r2SCAN run on hexagonal Cu2Hf [P6/mmm, no. 191] finished: E_f = -0.14 eV atom⁻¹
r2SCAN run on cubic Fe13Pt3 [Pm-3m, no. 221] finished: E_f = -0.16 eV atom⁻¹
r2SCAN run on CuSn4S8 [F-43m], (100) surface finished: ΔE_ads of undissociated H2O at the r²SCAN level = -0.60 eV
r2SCAN run on rhombohedral CHf5N4 [R-3m, no. 166], H interstitial (H_i) finished: E_b of one added H atom = -1.38 eV, effective volume of one added hydrogen atom = 3.4 Å³, net cell magnetic moment change ΔM for one added H atom = 0.00 μB
an independent-particle absorption spectrum (r2SCAN, shifted to HSE06's gap) run on orthorhombic Cd2MgS3 [Cmc21, no. 36], gap: HSE06, wavelength: 450, thickness: 500 finished: calculated absorption onset relative to the band gap = 0.02 eV, RI at 450 nm = 2.39, optical anisotropy Δn (450 nm) = 0.013
PBEsol run on orthorhombic BHf3N2 [Cmcm, no. 63] finished: calculated density = 13.44 g/cm^3, E_compound − E_competing phases = 32 meV per atom, density of states at the Fermi level = 0.28 per eV per atom
r2SCAN run on AgCuCdSiS4 [I-4] finished: calculated density = 4.45 g/cm^3, E_compound − E_competing phases = 11 meV per atom, E_coh per atom = 3.63 eV atom⁻¹
a calculation of effective masses (r2SCAN on HSE06's structure, without spin-orbit coupling) run on triclinic Al3N5Sr3 [P-1, no. 2] finished: separation ΔE between the top valence band and the next lower band at the hole band edge = 0.23 eV
the study of a defect in HSE06 (with r2SCAN's lattice and size correction) run on Ba4Sn3O10 [Cmce], V on Sn's site finished: HSE06 donor ionization energy = 2.30 eV, HSE06 defect acceptor level above the VBM = 3.62 eV, HSE06 depth of the defect's deepest level from the nearer band edge = 2.30 eV
r2SCAN run on rhombohedral Ba3Cr2S6 [R-3c, no. 167] finished: magnetic moment per atom = 0.00 μB/atom
DD-r2SCANH run on orthorhombic CuKNd2S4 [Cmcm, no. 63] (remark: 4f levels left out) finished: calculated band gap = 2.21 eV
r2SCAN+rVV10 run on SiAs4Se8 [F-43m] finished: donor level depth E_C − E_D (hydrogenic model) = 4.2 meV, orbit radius of a donor electron in the hydrogenic model = 62.2 angstrom, static dielectric constant for point-charge screening = 27.4